DFT results

We ran r²SCAN on a vacant La site next to La-site Zr in hexagonal La2O3 in No. 164 (ground-state structure at each charge state q) (remark: not checked against measurements) and found that its relaxation volume in charge state -3 with the Fermi level at the valence band maximum is 3.2 Å^3 and its relaxation volume in charge state -3 with the Fermi level at the conduction band minimum is 2.3 Å^3.